Computed values

Calculations on the (110) surface of PdAl3 (space group Cmcm) with PBEsol yield a surface energy of 1.10 J/m².

With r2SCAN+rVV10, we obtain for magnesium telluride(331) surface (space group F-43m) (remark: may be polar) a surface energy of 0.65 J/m².

With r²SCAN, we obtain for titanium disilicide(105) surface (space group I41/amd) a surface energy of 1.69 J/m².

Calculations on tin telluride(10-12) surface (space group P63/mmc) with r2SCAN+rVV10 yield a surface energy of 0.36 J/m².

With r²SCAN, we obtain for Y5GaSiS3(301) surface (space group Cm) a surface energy of 0.80 J/m².

With r²SCAN, we obtain for the (10-1) surface of Ga2ZrSn4O13 (space group P2/m) a surface energy of 1.34 J/m².

With r²SCAN, we obtain for the (112) surface of BaLaZr2AsO5 (space group P4/nmm) a surface energy of 1.13 J/m².

With r2SCAN+rVV10, we obtain for manganese telluride(110) surface (space group F-43m) a surface energy of 0.51 J/m².

With r²SCAN, we obtain for the (001) surface of Sr-åkermanite (Sr2MgSi2O7) (space group P-421m) a surface energy of 1.17 J/m².

Calculations on OsAsP(110) surface (space group Pmn21) with r²SCAN yield a surface energy of 1.62 J/m².

Calculations on Zr4W3Re5(02-21) surface (space group R-3m) with PBEsol yield a surface energy of 3.20 J/m².

With r²SCAN, we obtain for PbZn8Be23Te32(101) surface (space group P-42m) a surface energy of 0.31 J/m².

With r²SCAN, we obtain for the (001) surface of WPt8Cu (space group I4/mmm) a surface energy of 1.81 J/m².

Calculations on titanium diantimonide(001) surface (space group C2/m) with r2SCAN+rVV10 yield a surface energy of 0.41 J/m².

With r²SCAN, we obtain for CoNi12Ga2Sb(100) surface (space group P4/mmm) a surface energy of 2.17 J/m².

Calculations on Cr5B4(112) surface (space group P42/mmc) with r²SCAN yield a surface energy of 2.66 J/m².